Simulation summary

crystal; symmetry; case; method; orientation-averaged κ_lat at T = 300 K from PBEsol [W/(m·K)]
CaUO₄; R-3m; temperature: 300; Boltzmann equation in PBEsol; 9.80
Ce2ThO6; Immm; -; Boltzmann equation in PBEsol; 10.1
LiCuO₂; C2/m; temperature: 300; Boltzmann equation in PBEsol; 13.9